Compound & Space group & Theory & Elastic constant (C11) [GPa] & Elastic constant (C12) [GPa] & Elastic constant (C13) [GPa] & Elastic constant (C22) [GPa] & Elastic constant (C23) [GPa] & Elastic constant (C33) [GPa] \\
\hline
GeSeS & Pmm2 & r²SCAN+rVV10 & 154 & -4.0 & 8.6 & 128 & 10.1 & 26.6 \\